When Ru$_3$ZrSi$_2$ (P$\bar{3}$m1) is calculated with DFT (PBEsol), the isotropic aggregate V$_P$ is 6.515 km/s, the transverse wave speed c$_T$ in a polycrystalline solid is 3.344 km/s and the elastic-constant Debye temperature T$_D$ is 465.1 K.

We ran rev-vdW-DF2 on WPt$_2$Se$_4$Te$_2$ (C2/m) and found that its density of states within about 0.2 eV of the Fermi energy is 0.828 states/eV per atom.

When Na$_2$ZrCl$_6$ (I4/m) is calculated with DFT (PBEsol), the formation energy from the elements is -1.85 eV/atom. When Na2ZrCl6 (P-3m1) is measured, the formation enthalpy is -1835 kJ/mol, or -2.113 eV/atom (298 K).

When Cu$_4$MnSe$_4$ (I$\bar{4}$2m) is calculated with r2SCAN meta-GGA, the magnetic moment per atom is 0.36 μB/atom.

We ran r2SCAN meta-GGA on GaAl$_3$N$_4$ (P3m1) (under uniaxial strain of +1.2% in the [0001] direction) (remark: without LO-TO splitting) and found that its maximum zone-center phonon frequency (no LO-TO splitting) is 825 cm^-1.

When Li$_3$AgGe$_2$O$_6$ (P2$_1$) is calculated with CAM-B3LYP, the computed band gap is 6.10 eV.

When hexagonal diamond Si (P63/mmc) (+1.5% biaxial strain in the (0001) plane) is calculated with DFT (PBEsol), the energy relative to the unstrained structure is 6.080 meV atom⁻¹ and the average in-plane normal stress (+ tensile, − compressive) is 3.224 GPa.

We ran DFT (PBEsol) on MgSeO4 (I-4) and found that its atomic volume is 18.8 Å3/atom.

When BeHg3SeTe3 (R3m) is calculated with revTPSS (remark: doubtful: it includes the strain energy of another functional's geometry), the formation energy from the elements is -0.11 eV/atom.

We ran DFT (PBEsol) on ZnS (P3m1) (+2.4% biaxial strain in the (0001) plane, other dimensions held) and found that its energy relative to the unstrained structure is 12.30 meV atom⁻¹ and its average in-plane normal stress (+ tensile, − compressive) is 4.058 GPa.

We ran DD-r2SCANH on CaGaAlSe$_2$S$_2$ (P2$_1$) and found that its computed band gap is 2.96 eV.

When Zn$_2$ScGa$_3$O$_8$ (R$\bar{3}$m) is calculated with HSE06 hybrid DFT, the computed E$_g$ (direct) is 4.482 eV.

When Sc3FeO (Pm-3m) (-1.5% biaxial strain in the (111) plane, other dimensions held) is calculated with DFT (PBEsol), the magnetic moment per atom is 0.23 μB/atom.

We ran HSE06 hybrid DFT on Ni6Zn2N (P4/mmm) and found that its density of states within about 0.2 eV of the Fermi energy is 0.341 states/eV per atom.

We ran SevenNet-l3i5 (machine-learned potential) on WGe2 (I4/mmm) (+2% biaxial strain in the (001) plane, other dimensions held) (remark: without LO-TO splitting) and found that its maximum zone-center phonon frequency (no LO-TO splitting) is 248 cm^-1.

We ran PET-OMat-S (machine-learned potential) on SrAlAgSn$_2$ (I$\bar{4}$m2) (remark: without LO-TO splitting) and found that its maximum zone-center phonon frequency (no LO-TO splitting) is 215 cm^-1.

When MoCr$_2$Al (Fm$\bar{3}$m) is calculated with r2SCAN meta-GGA (remark: doubtful), the formation energy from the elements is -0.08 eV/atom.

When GeSi6C (R3m) (at 10 GPa) is calculated with DFT-LDA, the density of states within about 0.2 eV of the Fermi energy is 0.089 states/eV per atom.

We ran HSE06 hybrid DFT on Mn$_3$Pb (Fm$\bar{3}$m) (in the Mn$_3$Ge lattice) and found that its computed band gap is 0.00 eV.

When La$_2$Ru$_2$GeSi (P4mm) is calculated with r2SCAN+SOC, the density of states within about 0.2 eV of the Fermi energy is 0.738 states/eV per atom.

We ran HSE06 hybrid DFT on kesterite Cu$_2$CdGeSe$_4$ and found that its computed E$_g$ (direct) is 0.998 eV. As measured, Cu2CdGeSe4 (α, stannite type, I-42m) has a band gap of 1.2 eV.

When AgCoP (F$\bar{4}$3m) (in the RhCoP lattice) is calculated with HSE12s, the density of states within about 0.2 eV of the Fermi energy is 0.266 states/eV per atom, the DOS spin polarization near E$_F$ is 4.61 % and the maximum site-projected spin moment is 1.769 μ_B.

When CuAuAg$_4$ (C2/m) is calculated with r2SCAN meta-GGA, the length of lattice vector a is 4.956 Å, the lattice parameter b is 8.526 Å, the length of lattice vector c is 2.830 Å, the crystal density is 11.66 g/cm3, the mean NN distance is 2.813 Å and the average distance between Au and its 12 nearest neighbours is 2.855 Å.

We ran DFT (PBEsol) on NaCa2PO (P4/mmm) and found that its atomic volume is 18.5 Å3/atom.